First-principles data

Compound, Symmetry, Functional, Result
orthorhombic CaMg3O4, Cmmm, DFT (r2SCAN), magnetic moment 0.00 μ_B/atom
monoclinic Ca3In4O9, C2/m, r²SCAN+rVV10, formation energy -2.43 eV per atom